Calculated properties

formula  symmetry  system  functional  result
K2CrMnF10  Pmc2_1, #26  -  PBE+U  largest spin moment on one atom 2.950 μB
SiGe  R3m  +0.8% biaxial strain in the (0001) plane  Tersoff (force field)  volume 21.5 Å³/atom